Q: What does r2SCAN give for Ru substituting for Zr (Ru_{Zr}) in zirconium boride [#191] (rich limits set by the pure elements or spontaneous vacancies, ignoring other compounds) (remark: not checked against measurements; may not be converged with the cell's size)?
A: The E_sol(Ru), Zr-rich, μ_Ru = E_bulk(Ru) is 4.62 eV and the E_sol(Ru), B-rich, μ_Ru = E_bulk(Ru) is 1.42 eV.

Task: estimate the r2SCAN+rVV10 result for BaCeO3 in the hexagonal 4H structure (stress-free, space group P31c) (remark: not checked against measurements; the 4H hexagonal cell's phonons weren't tested).
Answer: average Ba bond length 2.732 Å, effective coordination number of Ba 5.3, average Ce bond length 2.253 Å and effective coordination number of Ce 6

Task: estimate the r2SCAN result for one added water molecule (whole or as two hydroxyls) in amorphous In-Ga oxide (In:Ga = 3:1) (at a site beside a void where it rests at charge 0 as two hydroxyls, with O bonded to Ga at 1.94 Å, In at 2.18 Å, and O bonded to In at 2.21 Å, In at 2.23 Å) (remark: a learned potential made the glass; not checked against measurements, and a related check on crystals missed; one site in one model).
Answer: energy of the hydroxyl pair with respect to the undissociated molecule -0.97 eV

Task: estimate the LDA result for wurtzite Al0.67Sc0.33N doped with 16.7% Y on the cation sites ((0001) film at +1% biaxial strain, one quasi-random Al24Sc16Y8N48 cell) (remark: the same calculation in r2SCAN+rVV10 missed its lab check).
Answer: kt² 37.3 %

Q: What does DLPNO-CCSD(T)/CBS//B3LYP-D4 plus ωB97M-V/SMD solvation give for the cleavage of the Si-O bond in SiH(SiH3)2-OH (Si cluster model) by aqueous HF (3 further explicit waters, etchant at 1 mol/L, associative path) (remark: this method missed its lab check)?
A: The ΔG of the reactant complex vs. separated reactants (25 °C) is 24.5 kJ/mol, the Gibbs free energy of the intermediate (adduct) relative to the separated reactants at 25 °C is 74.4 kJ/mol and the Gibbs free energy of the product complex relative to the separated reactants at 25 °C is 9.8 kJ/mol.

Task: estimate the harmonic transition-state theory on rev-vdW-DF2 result for Ru(acac)3 + O → Ru(CH3C(O)CHC(CH2)O)(acac)2 + OH (reactants and products adsorbed on Ru(10-11)) (acac: acetylacetonate) (remark: this method missed its lab check on barriers; close to its periodic image, so may depend on the cell's size; the barrier may be too low, as DFT didn't follow the whole path).
Answer: log10 k_fwd (s⁻¹ per site, unit coverages) at 200 °C 3.2, log10 k_fwd (s⁻¹ per site, unit coverages) at 300 °C 4.9, log10 k_fwd (s⁻¹ per site, unit coverages) at 400 °C 6.1 and log10(k_rev/s⁻¹) at 300 °C, per site at unit coverages 4.4

Q: What does r2SCAN with semicore states give for an O atom (bonded to 1 In, 1 Ga and 2 Zn at 1.92 to 2.31 Å) in melt-quenched amorphous InGaZnO4 (quench rate 3 K/ps) (defect-free, quenched sample 2) (remark: such values missed their lab check; a learned potential made the glass)?
A: The C_Q (e²qQ/h) of ¹⁷O is 1.76 MHz.

Q: What does r2SCAN give for an O atom (bonded to 4 Zn; 1.93 Å from the defect) at interstitial H (charge +1; as a hydroxyl; nearest metals Zn at 2.5 Å, Zn at 2.5 Å, Zn at 2.5 Å, Zn at 2.6 Å and Zn at 2.7 Å) in In-Zn-O in the amorphous phase (In:Zn at. ratio 1:5) (remark: such values missed their lab check; a learned potential made the glass)?
A: The C_Q (e²qQ/h) of ¹⁷O is -2.05 MHz and the EFG asymmetry parameter η is 0.56.

Task: estimate the RPBE + transition-state theory with a kT/h prefactor result for an unsaturated bond on a Si atom bonded to three N atoms, close to the interface of Si3N4 on the polar faces of GaN (1.0 Å into the amorphous Si3N4 from interface 2, the N face, (000-1), of GaN against Si3N4, total charge 0, reaction: Si-H → bare Si + H on a nearby anion) (remark: one path at one site in one model; the bonds that change differ from those named; not checked against measurements).
Answer: base-10 logarithm of the zero-point-corrected forward rate in s⁻¹ at 125 °C -8.9, base-10 logarithm of the zero-point-corrected forward rate in s⁻¹ at 400 °C 0.2, base-10 logarithm of the reverse rate constant (s⁻¹) including zero-point energy at 125 °C 8.9 and base-10 logarithm of the reverse rate constant (s⁻¹) including zero-point energy at 400 °C 10.8

Q: What does LAK on r2SCAN geometries give for an In atom (bonded to 5 O at 2.08 to 2.19 Å) in amorphous oxide with a metal composition of In:Ga:Zn = 10:1:1 (defect-free, quenched sample 1) (remark: such values missed their lab check, which had only other elements; a learned potential made the glass)?
A: The ¹¹⁵In quadrupolar coupling constant C_Q is 175 MHz.

Task: estimate the r2SCAN result for an additional yttrium atom in the amorphous Ru50Ta50 matrix (relaxed from the largest voids, mean over sites) (remark: this method missed its lab check; a learned potential made the glass; single hops understate the barrier to diffusion).
Answer: lowest single-hop migration barrier 2.01 eV

Q: What does transition-state theory on r2SCAN+rVV10 give for the reaction SiH3CH3(g) → SiH2CH3* + H* (dissociative adsorption) at the two atoms of one dimer (bare Si and bare Si) on 2×1-reconstructed Si(001), otherwise Cl-terminated (2.36 nm² cell) (remark: this method missed its lab check on barriers)?
A: The log10 r (r in s⁻¹ per free site), from the gas phase at 1 Torr and 400 °C is 4.8, the log10 r (r in s⁻¹ per free site), from the gas phase at 1 Torr and 600 °C is 4.1, the log10 r (r in s⁻¹ per free site), from the gas phase at 1 Torr and 800 °C is 3.8, the log10 r (r in s⁻¹ per free site), from the gas phase at 1 Torr and 1000 °C is 3.5, the base-10 logarithm of the rate constant (s⁻¹) at 400 °C, with the adsorbed state as the initial state is 10.5 and the base-10 logarithm of the rate constant (s⁻¹) at 600 °C, with the adsorbed state as the initial state is 11.0.

Task: estimate the ωB97X-D3(BJ) result for the gas-phase reaction MoF6 + Si(OH)(NH2)3 → Mo(OSi(NH2)3)F5 + HF (second reactant: a molecular model of a silanol on nitride; surface modeled: silicon nitride).
Answer: interatomic distance R(Mo-O) of the newly created bond in the first product 1.77 Å, Mayer bond order between the newly bonded Mo and O atoms in the first product 1.20, charge on Mo in the first product from Hirshfeld population analysis 1.10 e, H-F bond length in the second product (bond formed by the reaction) 0.93 Å and second-product Mayer bond order for the newly created H–F bond 0.97

Task: estimate the ωB97M-V//ωB97X-D3(BJ) result for the electron-induced loss of a singly charged hydrogen cation from gas-phase WH2 leaving neutral WH and 2 free electrons (remark: not checked against measurements).
Answer: thermodynamic threshold energy at 0 K 16.36 eV

Q: What does ωB97X-D3(BJ) give for SiH2I2 + CH3 → SiH2I + CH3I (abstraction, gas phase)?
A: The reaction entropy ΔSr (298 K, 1 bar) is 15.0 J/(mol K) and the zero-point energy correction to the reaction enthalpy is 10.9 kJ/mol.

Task: estimate the r2SCAN ΔSCF on r2SCAN+rVV10 geometries result for an I atom (bonded to Si; accepting an H bond from O; one of 3 alike) of intact adsorbed SiI4 on amorphous Al2O3 with a surface OH density of 7.2 nm⁻² (coverage 0.90 per nm²) (remark: its lab check passed, but had no case like this; one small patch, and a learned potential made the glass; the surface is metastable, as it has a lower form; at best metastable, as a reacted form is lower).
Answer: BE(I 3d5/2) relative to E_vac of the surface prior to adsorption (single-line experimental calibration) 624.42 eV

Task: estimate the RPBE result for C diffusion along the Σ3(111)[1-10] symmetric tilt GB in fcc Rh (remark: the same calculation in r2SCAN missed its lab check).
Answer: sum of migration energy along [1-10] and any defect formation energy 1.34 eV, sum of migration energy along [11-2] and any defect formation energy 1.34 eV, activation energy in the easiest direction minus the bulk value -0.20 eV and activation enthalpy of s·δ·Dgb relative to volume diffusion, lowest-energy direction -0.20 eV

Q: What does ωB97M-V//ωB97X-D3(BJ) give for gaseous Pt(CO)2(OH2) (name: aquadicarbonylplatinum)?
A: The Pt 5d character of the orbital vacated on vertical ionization is 56 %, the Pt 6s character of the orbital vacated on vertical ionization is 24 %, the O 2p character of the orbital vacated on vertical ionization is 8 %, the C 2p character of the orbital vacated on vertical ionization is 7 % and the RMS radius of the orbital vacated by vertical ionization is 1.5 Å.

Task: estimate the PBEsol on HSE06 geometries result for Ga substituting for Hf (Ga_{Hf}) in hafnium zirconate [#7] (polar orthorhombic phase, Hf and Zr in alternate (001) planes, charge 0, spin 1/2, about C1 symmetry) (remark: a lower, rearranged state exists).
Answer: total spin population on the Ga atoms -0.01 electrons, total spin population on the Hf atoms -0.01 electrons, total spin population on the O atoms 1.03 electrons and total spin population on the Zr atoms -0.01 electrons

Q: What does transition-state theory on RPBE//r2SCAN+rVV10 give for the reaction Ge-H* + MoO2Cl2 → Ge-Cl* + MoHO2Cl (ligand's swap with surface hydrogen) on Ge(100)-(2×1), with one H on each dimer atom (1.28 nm² cell) (remark: not checked against measurements; the products lie above the transition state)?
A: The log10 r (r in s⁻¹ per free site), from the gas phase at 1 Torr and 100 °C is -17.8, the log10 r (r in s⁻¹ per free site), from the gas phase at 1 Torr and 200 °C is -13.9, the log10 r (r in s⁻¹ per free site), from the gas phase at 1 Torr and 300 °C is -11.3 and the log10 r (r in s⁻¹ per free site), from the gas phase at 1 Torr and 400 °C is -9.5.

Task: estimate the B2GP-PLYP-D3(BJ)//ωB97X-D3(BJ) result for the splitting of a free AsOCl3 molecule into neutral AsCl3 and O fragments (remark: not checked against measurements).
Answer: bond dissociation energy at 0 K 2.97 eV

Task: estimate the rev-vdW-DF2 result for SiCl2F adsorbed on Si-terminated ZrSi2(021) (axes c < a < b).
Answer: minimum Si(ads)-Si(surf) bond distance 2.31 Å, minimum bond length from adsorbed-species chlorine to surface zirconium 2.98 Å, d(F–Si) in the adsorbate 1.60 Å and d_max(Si-Cl) within the adsorbate 2.11 Å

Task: estimate the LAK on r2SCAN geometries result for an In atom (neighbours O at 2.03, 2.07, 2.11 and 2.17 Å; nearest metal Ga at 3.24 Å; 4.17 Å from the defect) at an O vacancy (charge +1; the missing O was bonded to 1 In, 2 Ga and 1 Zn; nearest metals In at 2.0 Å, Ga at 2.0 Å, Zn at 2.5 Å, Ga at 2.5 Å and Ga at 3.5 Å) in amorphous oxide with a metal composition of In:Ga:Zn = 3:2:1 (remark: not checked against measurements; a learned potential made the glass; the isotropic part lacks core polarization; this form is never the stable one in HSE06).
Answer: a_iso(¹¹⁵In) -45.0 MHz, ¹¹⁵In hyperfine coupling tensor principal component (smallest in magnitude) -43.0 MHz, A_mid(¹¹⁵In) (hyperfine principal value of intermediate magnitude) -45.5 MHz and largest-magnitude eigenvalue of the In-115 hyperfine matrix -46.5 MHz

Task: estimate the PBEsol ΔSCF on r2SCAN+rVV10 geometries result for an N atom (bonded to 2 H and N, and to Mo of the surface; one of 2 alike) of intact adsorbed N2H4 on adsorbate-free Mo(110) (coverage 0.89 per nm²) (remark: not checked against measurements).
Answer: chemical shift of the nitrogen 1s binding energy relative to N with 2 H and one N as neighbours in N2H4 vapour after adding the work function of the surface without adsorbate -0.14 eV